Computed values

orthorhombic PbLi₈GeO₈ (space group Amm2)
functional: DFT-PBE
cell volume per atom: 11 Å3/atom

FeCoNi2 (space group Pmma)
functional: DFT-PBEsol
cell volume per atom: 11 Å3/atom

orthorhombic TiHf₂SiO₈ (space group Cmm2), ε_biax = -1% in the (100) plane
functional: PET-OMat-S (machine-learned potential)
cell volume per atom: 11 Å3/atom

tetragonal NbHfSr₂O₆ (space group P4/mmm), under an applied pressure of 9 GPa
functional: DFT-r2SCAN
cell volume per atom: 13 Å3/atom

trigonal NbSiC₂ (space group P3m1)
functional: DFT-PBE
cell volume per atom: 12 Å3/atom

CoRhPdSn (space group F-43m), at 15 GPa
functional: DFT-PBE
cell volume per atom: 14 Å3/atom

tetragonal Ga₂Fe₃Nb₃C₂ (space group P4̄m2)
functional: MACE-MPA-0 (machine-learned potential)
cell volume per atom: 13 Å3/atom

rhombohedral ordered Mg₀.₅Cd₀.₅SnO₃ (space group R3), uniaxially strained by +4.5% along [0001]
functional: DFT-r2SCAN
cell volume per atom: 12 Å3/atom

Hg2STe (space group R3m)
functional: PET-OMAD-S (machine-learned potential)
cell volume per atom: 30 Å3/atom

orthorhombic WSiC₂ (space group Pmn2₁), ε_biax = +2.25% in the (010) plane
functional: DFT-PBEsol
cell volume per atom: 12 Å3/atom

GeSiO4 (space group P-3m1)
functional: DFT-PBE
cell volume per atom: 19 Å3/atom

monoclinic BiEu₃Sb₅ (space group P2₁/m)
functional: PBE+U
cell volume per atom: 31 Å3/atom